* O-centered Al₂O dangling bond near the monolayer WSe2–amorphous Al2O3 interface after H addition, at a depth of 1.5 Å in amorphous Al2O3 from interface 1: HSE06+D3(BJ) (remark: one site in one model; a lower structure may be missing; not checked against measurements) binding energy (positive if bound) relative to interstitial H 4.8 Å into the amorphous Al2O3 (Fermi level at the VBM of monolayer WSe2) 0.64 eV, binding energy (positive if bound) relative to interstitial H 4.8 Å into the amorphous Al2O3 (Fermi level at mid-gap of monolayer WSe2) 0.64 eV, binding energy (positive if bound) relative to interstitial H 4.8 Å into the amorphous Al2O3 (Fermi level at the CBM of monolayer WSe2) 0.25 eV